formula & space group & method & calculated energy gap [eV] \\
\hline
Cs2KTlBr6 & Fm-3m & HSE06 hybrid DFT & 2.60 \\